Q: What does PBE0-D3(BJ) give for gaseous BH3(NHMe2)?
A: The permanent electric dipole moment is 5.11 D, the highest occupied molecular orbital (HOMO) energy is -7.70 eV, the calculated ΔE_HOMO-LUMO is 7.21 eV, the zero-point correction is 333.7 kJ/mol, the S°(298 K) is 304 J/(mol K) and the calculated harmonic wavenumber of the strongest IR absorption band is 2480 cm⁻¹.

Q: What does RPBE give for a single Au adatom at a B step (with a triangular microfacet) of Cu(111) (remark: the same calculation in r2SCAN+rVV10 missed its lab check on barriers)?
A: The E_a for hopping on the upper terrace is 0.060 eV, the diffusion barrier for hopping along the lower step edge is 0.359 eV, the interlayer hopping barrier E_a, upper step edge → lower terrace is 0.310 eV, the E_ES (hopping), descent saddle relative to terrace saddle is 0.154 eV, the push-out barrier for step descent, from the upper edge is 0.251 eV and the additional step-edge barrier for exchange descent, taken as descent saddle energy minus terrace saddle energy is 0.096 eV.

Task: estimate the r²SCAN+rVV10 result for bis(cyclopentadienyl)cobalt adsorbed on a full inhibitor layer of acetylacetone (enol) (bound by Hacac → C5H7O2* + ½ H2; 2.7 per nm²) on bare Co(0001) surface (simulation cell cross-section 1.47 nm²) (remark: not checked against measurements).
Answer: adsorption energy of the intact molecule, negative when bound -0.63 eV

Task: estimate the r²SCAN result for H interstitial in an amorphous In-Zn mixed oxide (In:Zn = 1:3 by moles of metal) (-1 charge state, OH with O bonded to Zn×3 (2.07/2.13/2.24 Å), d(H···O) = 2.7 Å to the next O) (remark: a learned potential made the glass; this method's wavenumbers just missed their lab check).
Answer: harmonic wavenumber of the O–H stretching mode 3183 cm⁻¹, oxygen–hydrogen bond length 0.988 angstrom and Bader net charge on hydrogen 0.47 e

Task: estimate the LAK on r²SCAN geometries result for an O atom (bonded to 3 Ga; 2.90 Å from the defect) at an O vacancy (charge +2; the missing O was bonded to 3 Ga; nearest metals Ga at 2.5 Å, Ga at 2.6 Å, Ga at 2.8 Å, Zn at 3.5 Å and Ga at 3.6 Å) in amorphous phase of In-Ga-Zn-O with 1:2:1 cation stoichiometry (remark: such values missed their lab check; a learned potential made the glass; includes a lasting rearrangement of the glass).
Answer: ¹⁷O quadrupole coupling constant (C_Q) 4.99 MHz

Q: What does PBEsol give for the Σ77 (8-23)[11-2] symmetric tilt grain boundary in fcc Rh (remark: not checked against measurements; a lower structure may exist; may depend on the cell's size)?
A: The separation work is 4.40 J m-2.

Task: estimate the r²SCAN+rVV10//rev-vdW-DF2 result for the decomposition of surface-bound CH2CHC to surface-bound CHCHC and hydrogen adatom on Ru(0001) (remark: the same calculation in rev-vdW-DF2 missed its lab check).
Answer: forward barrier E_a,fwd, referenced to the adsorbed reactant 0.33 eV

Task: estimate the PBEsol result for dual cation-doped m-ZrO2 (P21/c) with Al on 12.5% and Ge on 6.25% of cation sites and charge-compensating vacancies on 3.12% of O sites (stress-free, Zr26Al4Ge2O62 SQS supercell, one configuration).
Answer: mean strain-clamped static permittivity, electronic plus ionic 20.5, lowest principal static κ at fixed strain 17.8, intermediate principal low-frequency dielectric constant at constant strain, ionic plus electronic 21.3 and maximum principal value of the clamped static dielectric tensor (constant strain) 22.3

Task: estimate the r²SCAN+rVV10//rev-vdW-DF2 result for splitting of CCCHCO* into co-products CHCO* and C2* on the (110) face of molybdenum (remark: the same calculation in rev-vdW-DF2 missed its lab check).
Answer: forward barrier E_a,fwd, referenced to the adsorbed reactant 0.80 eV

Q: What does r²SCAN give for the Σ19 (116)[1-10] symmetric tilt grain boundary in bcc V (remark: this method missed its lab check)?
A: The specific grain boundary energy is 1.106 J m-2 and the area-normalized excess volume is 0.08 angstrom.

Q: What does r²SCAN molecular dynamics give for the recoil ejection of S from the surface of bare zinc-blende ZnS(110) (kick along the outward normal to the S atom, which has 3 S-Zn bonds to the surface and lies 0.01 Å below the highest atom, 1.22 nm² cell at 0 K, one trajectory after a recoil of 7.819 eV)?
A: The outward normal displacement of S at t = 7.97 fs is 0.54 angstrom, the outward normal displacement of S at t = 16.72 fs is 1.07 angstrom, the outward normal displacement of S at t = 25.25 fs is 1.51 angstrom, the outward normal displacement of S at t = 38.03 fs is 2.03 angstrom, the outward normal displacement of S at t = 54.18 fs is 2.53 angstrom and the outward normal displacement of S at t = 77.17 fs is 3.07 angstrom.

Q: What does rev-vdW-DF2 give for the reaction SiCl3F* → SiCl3* + F* on Si-terminated TaSi2(10-12) (remark: the saddle is mainly another motion than the bond's breaking)?
A: The d_TS(F-Si), breaking bond is 1.74 angstrom, the TS imaginary mode frequency with a frozen slab (absolute value) is 30 cm⁻¹, the q_Bader(ads) at the TS is -0.45 e and the change in forward activation energy on including zero-point energy is -0.03 eV.

Q: What does PBEsol give for wurtzite Al0.67Sc0.33N doped with 16.7% Y on the cation sites (zero stress, one Al24Sc16Y8N48 special quasirandom structure (SQS), single-domain) (remark: not checked against measurements)?
A: The elastic stiffness constant C11 is 246 GPa, the elastic stiffness constant C12 is 149 GPa, the elastic stiffness constant C13 is 128 GPa, the elastic stiffness constant C33 is 147 GPa and the elastic stiffness constant C44 is 93 GPa.

Task: estimate the r²SCAN + Boltzmann transport result for LuGa3 (space group Pm-3m) (remark: this method missed its lab check).
Answer: resistivity due to electron-phonon scattering at 295 K 12.6 μΩ-cm, resistivity due to electron-phonon scattering at 373 K 15.8 μΩ-cm and resistivity due to electron-phonon scattering at 673 K 27.9 μΩ-cm

Task: estimate the LAK on r²SCAN geometries result for an O atom (bonded to 2 In, 1 Ga and 1 Zn; 3.53 Å from the defect) at interstitial H (charge -1; as H on metal; nearest metals Zn at 1.6 Å, Zn at 1.7 Å, In at 3.2 Å, In at 3.4 Å and Zn at 3.4 Å) in low-density amorphous InGaZnO4 (5.53 g/cm³) (remark: such values missed their lab check; a learned potential made the glass; usually not the lowest form at this charge).
Answer: ¹⁷O quadrupole coupling constant (C_Q) 4.90 MHz

Task: estimate the r²SCAN result for interstitial N at the Σ5 (210)[001] symmetric tilt grain boundary in NiAl with the CsCl structure (area per solute atom of 0.73 nm²) (remark: not checked against measurements; the host has moments that may be an artifact).
Answer: change in Griffith work of interfacial separation per solute atom (Rice-Wang, negative if embrittling), solute at the energetically preferred site on either fracture surface -0.58 eV, change in ideal work of separation per area, solute in its most stable free-surface site on either side -0.13 J m-2 and surface segregation energy from an interstitial site in bulk NiAl, solute at its most stable site on either fracture surface (negative if bound) -2.34 eV